{"compound": "indium sulfide (In3S4)", "space_group": "P-43m", "method": "r2SCAN+rVV10", "contrast of the reflectance between polarisations at 633 nm [points]": 0, "mean ε2 of the transitions between bands from 800 to 2500 nm": 0.5, "mean absorption of a small sphere in water from 700 to 1350 nm [μm² per μm³]": 19.0, "mean absorption of a small sphere in water from 400 to 700 nm [μm² per μm³]": 2.0}
{"compound": "PbY2O2", "space_group": "I4/mmm", "method": "r2SCAN+rVV10", "contrast of the reflectance between polarisations at 633 nm [points]": 64}
{"compound": "zirconium nitride (Zr5N6)", "space_group": "C2/m", "method": "r²SCAN", "contrast of the reflectance between polarisations at 633 nm [points]": 7, "mean ε2 of the transitions between bands from 800 to 2500 nm": 7.3, "mean absorption of a small sphere in water from 700 to 1350 nm [μm² per μm³]": 23.5, "mean absorption of a small sphere in water from 400 to 700 nm [μm² per μm³]": 12.4}
{"compound": "bilayer perovskite Sr3Rh2O7", "method": "r²SCAN", "contrast of the reflectance between polarisations at 633 nm [points]": 15, "mean ε2 of the transitions between bands from 800 to 2500 nm": 3.8, "mean absorption of a small sphere in water from 700 to 1350 nm [μm² per μm³]": 3.1, "mean absorption of a small sphere in water from 400 to 700 nm [μm² per μm³]": 20.1}